Calculated properties

compound, system, method, remark, C_Q(¹⁷O) [MHz], electric-field-gradient (EFG) asymmetry η
amorphous InGaZnO4, "O atom (bonded to 1 In, 1 Ga and 1 Zn; 3.55 Å from the defect) at an O vacancy holding one H (charge -1; as H on metal; the missing O was bonded to 1 In, 1 Ga and 2 Zn; nearest metals Zn at 1.9 Å, Zn at 2.1 Å, In at 2.7 Å, Ga at 2.7 Å and Zn at 3.1 Å)", r2SCAN meta-GGA, "such values missed their lab check; a learned potential made the glass; metals trap two of the electrons, and in HSE06 such forms are almost never as stable as charge +1; the sign means little, as η is near 1", -4.63, 0.92